We ran vdW-DF3-opt2 on HgNb2Te4 (space group P3m1, #156) and found that its V/N is 28.1 Å3/atom.
When epsilon-Cu3Sb is calculated with r2SCAN meta-GGA, the V/N is 14.6 Å3/atom.
When CsPdTe (space group P21/c, #14) is calculated with r2SCAN+rVV10, the V/N is 34.3 Å3/atom.
When K6CuAsO2 (space group C2/m, #12) is calculated with r2SCAN+rVV10, the V/N is 25.7 Å3/atom.